Simulation summary

According to r2SCAN, the (100) face of Ga₂AlNP₂ [Imm2] (7.3 Å thick film) has a calculated electronic band gap of 0.77 eV.